Calculated properties

| Compound | Symmetry | Method | Result |
|---|---|---|---|
| tetragonal AuIr3Sn4Sr2 | #115 | DFT-r2SCAN | total DOS at the Fermi energy calculated with SOC 0.61 per eV per atom |
| monoclinic P7Y | #14 | DFT-r2SCAN | enthalpy of formation -0.44 eV/atom |
| SrMgPt2Sn | I-4m2 | DFT-HSE06 | computed band gap 0.00 eV |
| TiTaAu | P4/nmm | DFT-r2SCAN | 3d orbital population per Ti atom (occupied states) 2.9; E_F-referenced center of mass of the occupied Ti 3d partial DOS -1.66 eV; 5d orbital population per Ta atom (occupied states) 4.1; E_F-referenced center of mass of the occupied Ta 5d partial DOS -1.70 eV; 5d orbital population per Au atom (occupied states) 9.6; E_F-referenced center of mass of the occupied Au 5d partial DOS -5.17 eV |
| tetragonal As2CaF12 | #122 | r2SCAN shifted to the HSE06 gap | n_o(589 nm) 1.36; index of refraction along c at a wavelength of 589 nm 1.37 |
| Ta4GeB2As | P-6m2 | DFT-r2SCAN | interband part of Im ε(ω) at a photon energy of 0.5 eV 28; interband part of Im ε(ω) at a photon energy of 0.75 eV 27; interband part of Im ε(ω) at a photon energy of 1 eV 29; interband part of Im ε(ω) at a photon energy of 1.25 eV 32; interband part of Im ε(ω) at a photon energy of 1.5 eV 24; interband part of Im ε(ω) at a photon energy of 2 eV 19 |
| Mg2Cr2O7 | C2/m | r2SCAN+U | C44 67.8 GPa; C55 64.9 GPa; C66 51.8 GPa; C15 -2.6 GPa; C25 13.9 GPa; C35 -3.3 GPa |
| trigonal Cl9Fe2Rb3 | #164 | r2SCAN+U+rVV10 | C11 49.8 GPa; C12 16.7 GPa; C13 11.8 GPa; C33 45.0 GPa; C44 11.3 GPa; C14 2.9 GPa |